Simulation summary

C7H5BrO2 in P2_1/c by r2SCAN+rVV10 shifted to the HSE06 gap => lowest photon energy with direct absorption coefficient α_dir ≥ 1 μm⁻¹ 3.26 eV, computed absorption edge offset above E_g 0.06 eV, lowest photon energy with direct absorption coefficient α_dir ≥ 10 μm⁻¹ 3.32 eV, absorption coefficient at 589 nm from direct transitions 0.00 per μm, ideal solar cell efficiency η (thickness L = 0.5 μm, direct absorption) 2.4 %
h-LiBH4 by r2SCAN shifted to the HSE06 gap => lowest photon energy with direct absorption coefficient α_dir ≥ 1 μm⁻¹ 8.49 eV, computed absorption edge offset above E_g 0.35 eV, lowest photon energy with direct absorption coefficient α_dir ≥ 10 μm⁻¹ 8.49 eV, absorption coefficient at 589 nm from direct transitions 0.00 per μm, ideal solar cell efficiency η (thickness L = 0.5 μm, direct absorption) 0.0 %
Gd(SeO3)F in P-1 by r2SCAN shifted to the HSE06 gap => lowest photon energy with direct absorption coefficient α_dir ≥ 1 μm⁻¹ 5.85 eV, computed absorption edge offset above E_g 0.12 eV, lowest photon energy with direct absorption coefficient α_dir ≥ 10 μm⁻¹ 6.35 eV, absorption coefficient at 589 nm from direct transitions 0.00 per μm, ideal solar cell efficiency η (thickness L = 0.5 μm, direct absorption) 0.0 %
C14H13Ag2NO5P2 in P-1 by r2SCAN+rVV10 shifted to the HSE06 gap => lowest photon energy with direct absorption coefficient α_dir ≥ 1 μm⁻¹ 4.20 eV, computed absorption edge offset above E_g 0.07 eV, lowest photon energy with direct absorption coefficient α_dir ≥ 10 μm⁻¹ 5.13 eV, absorption coefficient at 589 nm from direct transitions 0.00 per μm, ideal solar cell efficiency η (thickness L = 0.5 μm, direct absorption) 0.0 %
Cs2H6TeO6Cl2 in P21/c by r2SCAN shifted to the HSE06 gap => lowest photon energy with direct absorption coefficient α_dir ≥ 1 μm⁻¹ 5.26 eV, computed absorption edge offset above E_g 0.05 eV, lowest photon energy with direct absorption coefficient α_dir ≥ 10 μm⁻¹ 5.70 eV, absorption coefficient at 589 nm from direct transitions 0.00 per μm, ideal solar cell efficiency η (thickness L = 0.5 μm, direct absorption) 0.0 %
RbNpGeO5 in C2/c by r2SCAN shifted to the HSE06 gap => lowest photon energy with direct absorption coefficient α_dir ≥ 1 μm⁻¹ 3.31 eV, computed absorption edge offset above E_g 0.06 eV, lowest photon energy with direct absorption coefficient α_dir ≥ 10 μm⁻¹ 4.92 eV, absorption coefficient at 589 nm from direct transitions 0.00 per μm, ideal solar cell efficiency η (thickness L = 0.5 μm, direct absorption) 1.9 %
silver niobium oxide AgNbO3 in R-3 by r2SCAN shifted to the HSE06 gap => lowest photon energy with direct absorption coefficient α_dir ≥ 1 μm⁻¹ 4.04 eV, computed absorption edge offset above E_g 0.14 eV, lowest photon energy with direct absorption coefficient α_dir ≥ 10 μm⁻¹ 4.33 eV, absorption coefficient at 589 nm from direct transitions 0.00 per μm, ideal solar cell efficiency η (thickness L = 0.5 μm, direct absorption) 0.0 %
Fe(IO3)3 in P6_3 by r2SCAN shifted to the HSE06 gap => lowest photon energy with direct absorption coefficient α_dir ≥ 1 μm⁻¹ 3.81 eV, computed absorption edge offset above E_g 0.07 eV, lowest photon energy with direct absorption coefficient α_dir ≥ 10 μm⁻¹ 4.09 eV, absorption coefficient at 589 nm from direct transitions 0.00 per μm, ideal solar cell efficiency η (thickness L = 0.5 μm, direct absorption) 0.2 %
RbYZnS3 in Cmcm by r2SCAN+rVV10 shifted to the HSE06 gap => lowest photon energy with direct absorption coefficient α_dir ≥ 1 μm⁻¹ 3.79 eV, computed absorption edge offset above E_g 0.15 eV, lowest photon energy with direct absorption coefficient α_dir ≥ 10 μm⁻¹ 4.36 eV, absorption coefficient at 589 nm from direct transitions 0.00 per μm, ideal solar cell efficiency η (thickness L = 0.5 μm, direct absorption) 0.3 %
GaI2Cl in P-1 by r2SCAN+rVV10 shifted to the HSE06 gap => lowest photon energy with direct absorption coefficient α_dir ≥ 1 μm⁻¹ 3.33 eV, computed absorption edge offset above E_g 0.12 eV, lowest photon energy with direct absorption coefficient α_dir ≥ 10 μm⁻¹ 4.13 eV, absorption coefficient at 589 nm from direct transitions 0.00 per μm, ideal solar cell efficiency η (thickness L = 0.5 μm, direct absorption) 2.0 %
CsGdMnS3 in Cmcm by r2SCAN+rVV10 shifted to the HSE06 gap => lowest photon energy with direct absorption coefficient α_dir ≥ 1 μm⁻¹ 3.30 eV, computed absorption edge offset above E_g 0.22 eV, lowest photon energy with direct absorption coefficient α_dir ≥ 10 μm⁻¹ 3.76 eV, absorption coefficient at 589 nm from direct transitions 0.00 per μm, ideal solar cell efficiency η (thickness L = 0.5 μm, direct absorption) 2.2 %
RbHo(SO4)2 in P-3 by r2SCAN shifted to the HSE06 gap (remark: 4f levels left out) => lowest photon energy with direct absorption coefficient α_dir ≥ 1 μm⁻¹ 7.94 eV, computed absorption edge offset above E_g 0.30 eV, lowest photon energy with direct absorption coefficient α_dir ≥ 10 μm⁻¹ 8.03 eV, absorption coefficient at 589 nm from direct transitions 0.00 per μm, ideal solar cell efficiency η (thickness L = 0.5 μm, direct absorption) 0.0 %
rubidium neptunium chloride Rb2NpCl8 in P-1 by r2SCAN+rVV10 shifted to the HSE06 gap => lowest photon energy with direct absorption coefficient α_dir ≥ 1 μm⁻¹ 3.68 eV, computed absorption edge offset above E_g 0.17 eV, lowest photon energy with direct absorption coefficient α_dir ≥ 10 μm⁻¹ 4.76 eV, absorption coefficient at 589 nm from direct transitions 0.00 per μm, ideal solar cell efficiency η (thickness L = 0.5 μm, direct absorption) 0.5 %
calcium aluminum neptunium oxide CaAlNpO6 in P-31c by r2SCAN shifted to the HSE06 gap => lowest photon energy with direct absorption coefficient α_dir ≥ 1 μm⁻¹ 3.01 eV, computed absorption edge offset above E_g 0.15 eV, lowest photon energy with direct absorption coefficient α_dir ≥ 10 μm⁻¹ 3.91 eV, absorption coefficient at 589 nm from direct transitions 0.00 per μm, ideal solar cell efficiency η (thickness L = 0.5 μm, direct absorption) 4.0 %
C13H15NO4Zn in P-1 by r2SCAN+rVV10 shifted to the HSE06 gap => lowest photon energy with direct absorption coefficient α_dir ≥ 1 μm⁻¹ 3.12 eV, computed absorption edge offset above E_g 0.00 eV, lowest photon energy with direct absorption coefficient α_dir ≥ 10 μm⁻¹ 3.15 eV, absorption coefficient at 589 nm from direct transitions 0.00 per μm, ideal solar cell efficiency η (thickness L = 0.5 μm, direct absorption) 2.9 %
BaCo2(PO4)2·H2O in C2 by r2SCAN+U shifted to the HSE06 gap => lowest photon energy with direct absorption coefficient α_dir ≥ 1 μm⁻¹ 5.00 eV, computed absorption edge offset above E_g 0.01 eV, lowest photon energy with direct absorption coefficient α_dir ≥ 10 μm⁻¹ 5.76 eV, absorption coefficient at 589 nm from direct transitions 0.00 per μm, ideal solar cell efficiency η (thickness L = 0.5 μm, direct absorption) 0.0 %
CsKSnSeS2 in C2/m by r2SCAN+rVV10 shifted to the HSE06 gap => lowest photon energy with direct absorption coefficient α_dir ≥ 1 μm⁻¹ 3.19 eV, computed absorption edge offset above E_g 0.15 eV, lowest photon energy with direct absorption coefficient α_dir ≥ 10 μm⁻¹ 3.76 eV, absorption coefficient at 589 nm from direct transitions 0.00 per μm, ideal solar cell efficiency η (thickness L = 0.5 μm, direct absorption) 2.7 %
Ba3Np2O7 in I4/mmm by r2SCAN shifted to the HSE06 gap => lowest photon energy with direct absorption coefficient α_dir ≥ 1 μm⁻¹ 3.26 eV, computed absorption edge offset above E_g 0.29 eV, lowest photon energy with direct absorption coefficient α_dir ≥ 10 μm⁻¹ 3.51 eV, absorption coefficient at 589 nm from direct transitions 0.00 per μm, ideal solar cell efficiency η (thickness L = 0.5 μm, direct absorption) 2.6 %
Pb9O4Br10 in P4/n by r2SCAN+rVV10 shifted to the HSE06 gap => lowest photon energy with direct absorption coefficient α_dir ≥ 1 μm⁻¹ 3.84 eV, computed absorption edge offset above E_g 0.22 eV, lowest photon energy with direct absorption coefficient α_dir ≥ 10 μm⁻¹ 4.09 eV, absorption coefficient at 589 nm from direct transitions 0.00 per μm, ideal solar cell efficiency η (thickness L = 0.5 μm, direct absorption) 0.3 %
Gd3BiO4Br4 in Amm2 by r2SCAN+rVV10 shifted to the HSE06 gap => lowest photon energy with direct absorption coefficient α_dir ≥ 1 μm⁻¹ 4.97 eV, computed absorption edge offset above E_g 0.10 eV, lowest photon energy with direct absorption coefficient α_dir ≥ 10 μm⁻¹ 5.39 eV, absorption coefficient at 589 nm from direct transitions 0.00 per μm, ideal solar cell efficiency η (thickness L = 0.5 μm, direct absorption) 0.0 %
Ca5VN5 in Pbcm by r2SCAN shifted to the HSE06 gap => lowest photon energy with direct absorption coefficient α_dir ≥ 1 μm⁻¹ 2.91 eV, computed absorption edge offset above E_g 0.12 eV, lowest photon energy with direct absorption coefficient α_dir ≥ 10 μm⁻¹ 3.33 eV, absorption coefficient at 589 nm from direct transitions 0.00 per μm, ideal solar cell efficiency η (thickness L = 0.5 μm, direct absorption) 5.5 %
BaHg2O2Cl2 in P4/mbm by r2SCAN shifted to the HSE06 gap => lowest photon energy with direct absorption coefficient α_dir ≥ 1 μm⁻¹ 3.78 eV, computed absorption edge offset above E_g 0.75 eV, lowest photon energy with direct absorption coefficient α_dir ≥ 10 μm⁻¹ 4.48 eV, absorption coefficient at 589 nm from direct transitions 0.00 per μm, ideal solar cell efficiency η (thickness L = 0.5 μm, direct absorption) 0.6 %
C18H12F4MnN2O6 in P-1 by r2SCAN+rVV10 shifted to the HSE06 gap => lowest photon energy with direct absorption coefficient α_dir ≥ 1 μm⁻¹ 4.29 eV, computed absorption edge offset above E_g 1.46 eV, lowest photon energy with direct absorption coefficient α_dir ≥ 10 μm⁻¹ 4.61 eV, absorption coefficient at 589 nm from direct transitions 0.00 per μm, ideal solar cell efficiency η (thickness L = 0.5 μm, direct absorption) 1.1 %
C16H15AgN4O3S in P-1 by r2SCAN+rVV10 shifted to the HSE06 gap => lowest photon energy with direct absorption coefficient α_dir ≥ 1 μm⁻¹ 3.45 eV, computed absorption edge offset above E_g 0.08 eV, lowest photon energy with direct absorption coefficient α_dir ≥ 10 μm⁻¹ 3.83 eV, absorption coefficient at 589 nm from direct transitions 0.00 per μm, ideal solar cell efficiency η (thickness L = 0.5 μm, direct absorption) 1.4 %
LiMnScF6 in P-31c by r2SCAN+U shifted to the HSE06 gap => lowest photon energy with direct absorption coefficient α_dir ≥ 1 μm⁻¹ 6.47 eV, computed absorption edge offset above E_g 0.02 eV, lowest photon energy with direct absorption coefficient α_dir ≥ 10 μm⁻¹ 6.55 eV, absorption coefficient at 589 nm from direct transitions 0.00 per μm, ideal solar cell efficiency η (thickness L = 0.5 μm, direct absorption) 0.0 %
magnesium manganese oxide MgMn2O4 in I4_1/amd by r2SCAN+U shifted to the HSE06 gap => lowest photon energy with direct absorption coefficient α_dir ≥ 1 μm⁻¹ 3.23 eV, computed absorption edge offset above E_g 0.09 eV, lowest photon energy with direct absorption coefficient α_dir ≥ 10 μm⁻¹ 5.15 eV, absorption coefficient at 589 nm from direct transitions 0.00 per μm, ideal solar cell efficiency η (thickness L = 0.5 μm, direct absorption) 2.5 %
francium lead bismuth chloride FrPbBiCl6 in P312 by r2SCAN+rVV10 shifted to the HSE06 gap => lowest photon energy with direct absorption coefficient α_dir ≥ 1 μm⁻¹ 4.73 eV, computed absorption edge offset above E_g 0.27 eV, lowest photon energy with direct absorption coefficient α_dir ≥ 10 μm⁻¹ 4.96 eV, absorption coefficient at 589 nm from direct transitions 0.00 per μm, ideal solar cell efficiency η (thickness L = 0.5 μm, direct absorption) 0.0 %
strontium chromium fluoride SrCr2F6 in C2/m by r2SCAN+U shifted to the HSE06 gap => lowest photon energy with direct absorption coefficient α_dir ≥ 1 μm⁻¹ 3.93 eV, computed absorption edge offset above E_g 0.02 eV, lowest photon energy with direct absorption coefficient α_dir ≥ 10 μm⁻¹ 7.46 eV, absorption coefficient at 589 nm from direct transitions 0.00 per μm, ideal solar cell efficiency η (thickness L = 0.5 μm, direct absorption) 0.1 %
francium thallium bromide FrTl3Br4 in Cmmm by r2SCAN shifted to the HSE06 gap+SOC => lowest photon energy with direct absorption coefficient α_dir ≥ 1 μm⁻¹ 3.07 eV, computed absorption edge offset above E_g 0.08 eV, lowest photon energy with direct absorption coefficient α_dir ≥ 10 μm⁻¹ 3.72 eV, absorption coefficient at 589 nm from direct transitions 0.00 per μm, ideal solar cell efficiency η (thickness L = 0.5 μm, direct absorption) 3.7 %
C35H24Cu2N2O14 in P-1 by r2SCAN+rVV10 shifted to the HSE06 gap => lowest photon energy with direct absorption coefficient α_dir ≥ 1 μm⁻¹ 4.61 eV, computed absorption edge offset above E_g 0.63 eV, lowest photon energy with direct absorption coefficient α_dir ≥ 10 μm⁻¹ 5.30 eV, absorption coefficient at 589 nm from direct transitions 0.00 per μm, ideal solar cell efficiency η (thickness L = 0.5 μm, direct absorption) 0.0 %
Li2CuIBr2 in Cmc2_1 by r2SCAN+rVV10 shifted to the HSE06 gap => lowest photon energy with direct absorption coefficient α_dir ≥ 1 μm⁻¹ 4.17 eV, computed absorption edge offset above E_g 0.07 eV, lowest photon energy with direct absorption coefficient α_dir ≥ 10 μm⁻¹ 5.11 eV, absorption coefficient at 589 nm from direct transitions 0.00 per μm, ideal solar cell efficiency η (thickness L = 0.5 μm, direct absorption) 0.0 %
Rb2NaNbOF5 in I4mm by r2SCAN shifted to the HSE06 gap => lowest photon energy with direct absorption coefficient α_dir ≥ 1 μm⁻¹ 3.71 eV, computed absorption edge offset above E_g 0.46 eV, lowest photon energy with direct absorption coefficient α_dir ≥ 10 μm⁻¹ 7.69 eV, absorption coefficient at 589 nm from direct transitions 0.00 per μm, ideal solar cell efficiency η (thickness L = 0.5 μm, direct absorption) 0.4 %